First-principles data

| compound | case | theory | shortest molybdenum-nickel distance [angstrom] | shortest molybdenum-aluminum distance [angstrom] | minimum Mo-Mo internuclear distance [angstrom] | additional expansion perpendicular to the boundary plane vs. the clean boundary [angstrom] |
|---|---|---|---|---|---|---|
| Σ5 (310)[001] symmetric tilt GB in CsCl-type NiAl with Mo on Al sites | segregant areal density 3.86 nm^-2 | r2SCAN | 2.64 | 2.78 | 2.86 | 0.07 |